DFT results

| crystal | space group | theory | remark | result |
|---|---|---|---|---|
| BiOSc2(103) slab | P4/nmm | DFT (r2SCAN) | perhaps lowered by a distortion | surface energy 0.12 J/m2 |
| CsCl-type AlOs(210) slab | - | DFT (r2SCAN) | - | work function 4.55 eV |